DFT results

product complex for the gas-phase ligand-exchange reaction SiBr2(CH3)2 + Al(CH3)3 → SiBr(CH3)3 + Al(CH3)2Br, singlet state by ωB97M-V//ωB97X-D3(BJ) (remark: not checked against measurements) => H(298 K) − ΣH(free reactants, 298 K) -127.8 kJ/mol
product complex for the gas-phase ligand-exchange reaction Al(CH3)2Cl + SiH2I2 → Al(CH3)2I + SiH2ClI, singlet state by ωB97M-V//ωB97X-D3(BJ) (remark: not checked against measurements) => H(298 K) − ΣH(free reactants, 298 K) -33.8 kJ/mol
reactant complex of the gas-phase silylation Cu(iPr-amd) + Si2Cl6 → Cu(SiCl3) + SiCl3N(C(CH3)(NCH(CH3)2))(CH(CH3)2), singlet; iPr-amd: N,N'-diisopropylacetamidinate by ωB97M-V//ωB97X-D3(BJ) (remark: not checked against measurements) => H(298 K) − ΣH(free reactants, 298 K) -137.7 kJ/mol
product complex of the gas-phase silylation Sc(Me-amd)Cp2 + Si2H6 → Sc(SiH3)Cp2 + SiH3N(C(CH3)(NCH3))(CH3), singlet; Me-amd: N,N'-dimethylacetamidinate by PBE0-D3(BJ)//ωB97X-D3(BJ) (remark: not checked against measurements) => H(298 K) − ΣH(free reactants, 298 K) 55.3 kJ/mol
intermediate of the proton-transfer (protolysis) reaction Pt(OH)F5 + H2O → Pt(OH)2F4 + HF in the gas phase, triplet, whose only reacting bonds are the old Pt-F and the new H-F by ωB97M-V//ωB97X-D3(BJ) (remark: not checked against measurements; strong spin-orbit coupling is left out) => H(298 K) − ΣH(free reactants, 298 K) 2.7 kJ/mol
product complex for the gas-phase ligand-exchange reaction AlF3 + SiH(CH3)3 → AlHF2 + SiF(CH3)3, singlet state by r²SCAN-D4//ωB97X-D3(BJ) (remark: not checked against measurements) => H(298 K) − ΣH(free reactants, 298 K) -79.6 kJ/mol
reactant complex of the gas-phase protolysis MoCp2Cl2 + HI → MoCpCl2I + CpH, singlet state by PW6B95-D3(BJ)//ωB97X-D3(BJ) (remark: not checked against measurements) => H(298 K) − ΣH(free reactants, 298 K) -35.8 kJ/mol
reactant-side complex in the gas-phase protolytic ligand exchange RhCl(PF3)2 + HN(CH3)2 → Rh(N(CH3)2)(PF3)2 + HCl, singlet state by PBE0-D3(BJ)//ωB97X-D3(BJ) (remark: not checked against measurements) => H(298 K) − ΣH(free reactants, 298 K) -165.1 kJ/mol
reactant complex of the gas-phase protolysis CuI + HN(CH3)2 → Cu(N(CH3)2) + HI, singlet state by ωB97M-V//ωB97X-D3(BJ) (remark: not checked against measurements) => H(298 K) − ΣH(free reactants, 298 K) -155.4 kJ/mol
reactant complex of the gas-phase ligand exchange Pt(CH3)2(cod) + AlI3 → Pt(CH3)(cod)I + Al(CH3)I2, singlet; cod: 1,5-cyclooctadiene by PBE0-D3(BJ)//ωB97X-D3(BJ) (remark: not checked against measurements) => H(298 K) − ΣH(free reactants, 298 K) -93.8 kJ/mol
reactant complex of the gas-phase ligand exchange Cu(acac)2 + AlI3 → Cu(acac)I + Al(acac)I2, doublet; acac: acetylacetonate by ωB97M-V//ωB97X-D3(BJ) (remark: not checked against measurements) => H(298 K) − ΣH(free reactants, 298 K) -160.0 kJ/mol
encounter complex for gas-phase conversion of SiHCl(CH3)2 and Al(CH3)3 into SiH(CH3)3 and Al(CH3)2Cl by ligand exchange, singlet state by r²SCAN-D4//ωB97X-D3(BJ) (remark: not checked against measurements) => H(298 K) − ΣH(free reactants, 298 K) -33.1 kJ/mol
the reactant complex of the gas-phase protolysis TaH3F2 + H2 → TaH4F + HF, singlet by ωB97M-V//ωB97X-D3(BJ) (remark: not checked against measurements) => H(298 K) − ΣH(free reactants, 298 K) -3.5 kJ/mol
product complex of the gas-phase silylation Cu(iPr-amd) + SiH2Cl2 → Cu(SiHCl2) + HiPr-amd, singlet; HiPr-amd: N,N'-diisopropylacetamidine, iPr-amd: N,N'-diisopropylacetamidinate by ωB97M-V//ωB97X-D3(BJ) (remark: not checked against measurements) => H(298 K) − ΣH(free reactants, 298 K) -187.7 kJ/mol
encounter complex for gas-phase conversion of RhHCl2 and SiH4 into RhH2Cl and SiH3Cl by ligand exchange, triplet multiplicity by PW6B95-D3(BJ)//ωB97X-D3(BJ) (remark: not checked against measurements) => H(298 K) − ΣH(free reactants, 298 K) -31.5 kJ/mol
the reactant complex of the gas-phase ligand exchange W(CH3)3Br2 + Al(CH3)3 → W(CH3)4Br + Al(CH3)2Br, doublet by r²SCAN-D4//ωB97X-D3(BJ) (remark: not checked against measurements; strong spin-orbit coupling is left out) => H(298 K) − ΣH(free reactants, 298 K) -37.4 kJ/mol
reactant complex of the gas-phase reaction RuCp2 + Si(NH2)(OSiH3)3 → Ru(NH2)Cp + Si(OSiH3)3(cyclo[CHCHCHCHCH]), singlet; second reactant: a molecular model of an amino group on oxide; surface modeled: silicon oxynitride by ωB97M-V//ωB97X-D3(BJ) (remark: not checked against measurements) => H(298 K) − ΣH(free reactants, 298 K) -33.7 kJ/mol
product complex of the gas-phase abstraction Rh(EtCp)(chd) + F → Rh(cyclo[CH2CHCHCHCHCH])(EtCp) + HF, doublet; chd: 1,3-cyclohexadiene by r²SCAN-D4//ωB97X-D3(BJ) (remark: not checked against measurements) => H(298 K) − ΣH(free reactants, 298 K) -258.8 kJ/mol
gas-phase adduct of RhCl(CO)2 with Cl2 preceding oxidative addition to form RhCl3(CO)2, singlet state by PW6B95-D3(BJ)//ωB97X-D3(BJ) (remark: not checked against measurements) => H(298 K) − ΣH(free reactants, 298 K) -62.3 kJ/mol
an intermediate of the gas-phase ligand exchange WO(CH3)3F + Al(CH3)3 → WO(CH3)4 + Al(CH3)2F, singlet, with both the old and the new bonds by PW6B95-D3(BJ)//ωB97X-D3(BJ) (ωB97X-V for some structures) (remark: not checked against measurements) => H(298 K) − ΣH(free reactants, 298 K) -85.1 kJ/mol
product complex for the gas-phase ligand-exchange reaction TaH2(CH3)Cl2 + AlH3 → TaH3Cl2 + AlH2(CH3), singlet state by PBE0-D3(BJ)//ωB97X-D3(BJ) (remark: not checked against measurements) => H(298 K) − ΣH(free reactants, 298 K) -166.8 kJ/mol
gas-phase adduct of Pt(CH3)2(CO) with H2O preceding oxidative addition to form PtH(CH3)2(OH)(CO), singlet state by r²SCAN-D4//ωB97X-D3(BJ) (remark: not checked against measurements) => H(298 K) − ΣH(free reactants, 298 K) -63.1 kJ/mol
product complex for the gas-phase ligand-exchange reaction GaH(CH3)2 + AlH3 → GaH2(CH3) + AlH2(CH3), singlet state by r²SCAN-D4//ωB97X-D3(BJ) (remark: not checked against measurements) => H(298 K) − ΣH(free reactants, 298 K) -152.4 kJ/mol
the reactant complex of the gas-phase protolysis MoI4 + HCOOH → Mo(HCOO)I3 + HI, triplet by ωB97M-V//ωB97X-D3(BJ) (remark: not checked against measurements) => H(298 K) − ΣH(free reactants, 298 K) -52.2 kJ/mol
reactant complex of the gas-phase ligand exchange PtH2(CH3)Cp + AlH3 → PtH3Cp + AlH2(CH3), singlet state by PW6B95-D3(BJ)//ωB97X-D3(BJ) (remark: not checked against measurements) => H(298 K) − ΣH(free reactants, 298 K) -56.7 kJ/mol
product complex for the gas-phase ligand-exchange reaction W(CH3)2F4 + Al(CH3)3 → W(CH3)3F3 + Al(CH3)2F, singlet state by PBE0-D3(BJ)//ωB97X-D3(BJ) (remark: not checked against measurements) => H(298 K) − ΣH(free reactants, 298 K) -157.2 kJ/mol